| compound | symmetry | functional | result |
|---|---|---|---|
| PdCu3Zn4 | P4/mmm | r2SCAN | ε_2 at 0.5 eV excluding the intraband (Drude) term 42; ε_2 at 0.75 eV excluding the intraband (Drude) term 24; ε_2 at 1 eV excluding the intraband (Drude) term 11; ε_2 at 1.25 eV excluding the intraband (Drude) term 4.2; ε_2 at 1.5 eV excluding the intraband (Drude) term 2.7; ε_2 at 2 eV excluding the intraband (Drude) term 1.4 |
| Pd5CdAl4 | P4/mmm | r2SCAN | ε_2 at 3 eV excluding the intraband (Drude) term 6.9; ε_2 at 5 eV excluding the intraband (Drude) term 5.3 |
| Sr4FeSnO8 | P4/mmm | r2SCAN+U | ε_2 at 0.5 eV excluding the intraband (Drude) term 2.4; ε_2 at 0.75 eV excluding the intraband (Drude) term 1.7; ε_2 at 1 eV excluding the intraband (Drude) term 0.42; ε_2 at 1.25 eV excluding the intraband (Drude) term 0.25; ε_2 at 1.5 eV excluding the intraband (Drude) term 0.26; ε_2 at 2 eV excluding the intraband (Drude) term 0.89 |
| AgIn5 | Cmmm | r2SCAN | ε_2 at 0.5 eV excluding the intraband (Drude) term 74; ε_2 at 0.75 eV excluding the intraband (Drude) term 98; ε_2 at 1 eV excluding the intraband (Drude) term 59; ε_2 at 1.25 eV excluding the intraband (Drude) term 43; ε_2 at 1.5 eV excluding the intraband (Drude) term 34; ε_2 at 2 eV excluding the intraband (Drude) term 14 |
| YMg2Zn4 | Immm | r2SCAN | ε_2 at 0.5 eV excluding the intraband (Drude) term 76; ε_2 at 0.75 eV excluding the intraband (Drude) term 70; ε_2 at 1 eV excluding the intraband (Drude) term 45; ε_2 at 1.25 eV excluding the intraband (Drude) term 37; ε_2 at 1.5 eV excluding the intraband (Drude) term 29; ε_2 at 2 eV excluding the intraband (Drude) term 17 |
| La2IrGa2 | C2/m | r2SCAN | ε_2 at 0.5 eV excluding the intraband (Drude) term 80; ε_2 at 0.75 eV excluding the intraband (Drude) term 48; ε_2 at 1 eV excluding the intraband (Drude) term 31; ε_2 at 1.25 eV excluding the intraband (Drude) term 26; ε_2 at 1.5 eV excluding the intraband (Drude) term 21; ε_2 at 2 eV excluding the intraband (Drude) term 17 |
| TaNb4Mn5 | P4/mmm | r2SCAN | ε_2 at 3 eV excluding the intraband (Drude) term 29; ε_2 at 5 eV excluding the intraband (Drude) term 19 |
| Yb2Zn17 | R-3m | r2SCAN | ε_2 at 3 eV excluding the intraband (Drude) term 17; ε_2 at 5 eV excluding the intraband (Drude) term 4.5 |
| MgIrGa | I212121 | r2SCAN | ε_2 at 0.5 eV excluding the intraband (Drude) term 125; ε_2 at 0.75 eV excluding the intraband (Drude) term 68; ε_2 at 1 eV excluding the intraband (Drude) term 39; ε_2 at 1.25 eV excluding the intraband (Drude) term 24; ε_2 at 1.5 eV excluding the intraband (Drude) term 18; ε_2 at 2 eV excluding the intraband (Drude) term 12 |
| Sc2MgAg | Fm-3m | r2SCAN | ε_2 at 3 eV excluding the intraband (Drude) term 8.7; ε_2 at 5 eV excluding the intraband (Drude) term 7.7 |
| Zr3Zn3C | Fd-3m | r2SCAN | ε_2 at 3 eV excluding the intraband (Drude) term 12; ε_2 at 5 eV excluding the intraband (Drude) term 10 |
| Pt5GeSb | P4/mmm | r2SCAN | ε_2 at 0.5 eV excluding the intraband (Drude) term 40; ε_2 at 0.75 eV excluding the intraband (Drude) term 26; ε_2 at 1 eV excluding the intraband (Drude) term 22; ε_2 at 1.25 eV excluding the intraband (Drude) term 29; ε_2 at 1.5 eV excluding the intraband (Drude) term 35; ε_2 at 2 eV excluding the intraband (Drude) term 35 |
| Sc3RuPd2Ge3 | Amm2 | r2SCAN | ε_2 at 3 eV excluding the intraband (Drude) term 14; ε_2 at 5 eV excluding the intraband (Drude) term 8.8 |
| LuNiH4 | Cmcm | r2SCAN | ε_2 at 3 eV excluding the intraband (Drude) term 6.4; ε_2 at 5 eV excluding the intraband (Drude) term 4.8 |
| CaPd5As2 | Immm | r2SCAN | ε_2 at 3 eV excluding the intraband (Drude) term 8.8; ε_2 at 5 eV excluding the intraband (Drude) term 5.3 |
| Ta2BAs | P63/mmc | r2SCAN | ε_2 at 0.5 eV excluding the intraband (Drude) term 48; ε_2 at 0.75 eV excluding the intraband (Drude) term 41; ε_2 at 1 eV excluding the intraband (Drude) term 38; ε_2 at 1.25 eV excluding the intraband (Drude) term 31; ε_2 at 1.5 eV excluding the intraband (Drude) term 26; ε_2 at 2 eV excluding the intraband (Drude) term 18 |
| Sc3Ni8Ga4 | Fm-3m | r2SCAN | ε_2 at 0.5 eV excluding the intraband (Drude) term 101; ε_2 at 0.75 eV excluding the intraband (Drude) term 51; ε_2 at 1 eV excluding the intraband (Drude) term 37; ε_2 at 1.25 eV excluding the intraband (Drude) term 30; ε_2 at 1.5 eV excluding the intraband (Drude) term 25; ε_2 at 2 eV excluding the intraband (Drude) term 16 |
| SrRh4Sb12 | Im-3 | r2SCAN | ε_2 at 0.5 eV excluding the intraband (Drude) term 33; ε_2 at 0.75 eV excluding the intraband (Drude) term 20; ε_2 at 1 eV excluding the intraband (Drude) term 7.4; ε_2 at 1.25 eV excluding the intraband (Drude) term 6.9; ε_2 at 1.5 eV excluding the intraband (Drude) term 11; ε_2 at 2 eV excluding the intraband (Drude) term 26 |
| Ti3ZnN | Cmcm | r2SCAN | ε_2 at 0.5 eV excluding the intraband (Drude) term 43; ε_2 at 0.75 eV excluding the intraband (Drude) term 26; ε_2 at 1 eV excluding the intraband (Drude) term 22; ε_2 at 1.25 eV excluding the intraband (Drude) term 23; ε_2 at 1.5 eV excluding the intraband (Drude) term 29; ε_2 at 2 eV excluding the intraband (Drude) term 20 |
| TiRuGa | I4mm | r2SCAN | ε_2 at 3 eV excluding the intraband (Drude) term 23; ε_2 at 5 eV excluding the intraband (Drude) term 12 |
| Ni3AsSe | Pmc21 | r2SCAN | ε_2 at 3 eV excluding the intraband (Drude) term 11; ε_2 at 5 eV excluding the intraband (Drude) term 5.5 |
| Ti5PtSb3 | P63/mcm | r2SCAN | ε_2 at 3 eV excluding the intraband (Drude) term 12; ε_2 at 5 eV excluding the intraband (Drude) term 11 |
| Sc2Co2Sn | Immm | r2SCAN | ε_2 at 3 eV excluding the intraband (Drude) term 13; ε_2 at 5 eV excluding the intraband (Drude) term 7.9 |
| SrCu2Bi2 | P21/m | r2SCAN+rVV10 | ε_2 at 3 eV excluding the intraband (Drude) term 16; ε_2 at 5 eV excluding the intraband (Drude) term 7.2 |
| Ba2CuZnSn2 | P-6m2 | r2SCAN | ε_2 at 0.5 eV excluding the intraband (Drude) term 14; ε_2 at 0.75 eV excluding the intraband (Drude) term 20; ε_2 at 1 eV excluding the intraband (Drude) term 22; ε_2 at 1.25 eV excluding the intraband (Drude) term 28; ε_2 at 1.5 eV excluding the intraband (Drude) term 13; ε_2 at 2 eV excluding the intraband (Drude) term 8.3 |
| LaNiSb | P63/mmc | r2SCAN | ε_2 at 0.5 eV excluding the intraband (Drude) term 3.8; ε_2 at 0.75 eV excluding the intraband (Drude) term 30; ε_2 at 1 eV excluding the intraband (Drude) term 21; ε_2 at 1.25 eV excluding the intraband (Drude) term 20; ε_2 at 1.5 eV excluding the intraband (Drude) term 17; ε_2 at 2 eV excluding the intraband (Drude) term 14 |
| RhPdZnIn | F-43m | r2SCAN | ε_2 at 3 eV excluding the intraband (Drude) term 9.4; ε_2 at 5 eV excluding the intraband (Drude) term 10 |
| Mo2CrSi | P42/mmc | r2SCAN | ε_2 at 0.5 eV excluding the intraband (Drude) term 73; ε_2 at 0.75 eV excluding the intraband (Drude) term 62; ε_2 at 1 eV excluding the intraband (Drude) term 47; ε_2 at 1.25 eV excluding the intraband (Drude) term 31; ε_2 at 1.5 eV excluding the intraband (Drude) term 27; ε_2 at 2 eV excluding the intraband (Drude) term 33 |
| YAuAl4Si2 | R-3m | r2SCAN | ε_2 at 0.5 eV excluding the intraband (Drude) term 21; ε_2 at 0.75 eV excluding the intraband (Drude) term 19; ε_2 at 1 eV excluding the intraband (Drude) term 11; ε_2 at 1.25 eV excluding the intraband (Drude) term 12; ε_2 at 1.5 eV excluding the intraband (Drude) term 14; ε_2 at 2 eV excluding the intraband (Drude) term 20 |
| Ba3ZnTe2O9 | P-3m1 | r2SCAN | ε_2 at 0.5 eV excluding the intraband (Drude) term 12; ε_2 at 0.75 eV excluding the intraband (Drude) term 13; ε_2 at 1 eV excluding the intraband (Drude) term 12; ε_2 at 1.25 eV excluding the intraband (Drude) term 7.9; ε_2 at 1.5 eV excluding the intraband (Drude) term 3.0; ε_2 at 2 eV excluding the intraband (Drude) term 1.8 |
| BaAu6Sb2 | P4/mmm | r2SCAN | ε_2 at 3 eV excluding the intraband (Drude) term 12; ε_2 at 5 eV excluding the intraband (Drude) term 4.9 |
| BaMg3Ir | Pm-3m | r2SCAN | ε_2 at 3 eV excluding the intraband (Drude) term 9.9; ε_2 at 5 eV excluding the intraband (Drude) term 3.6 |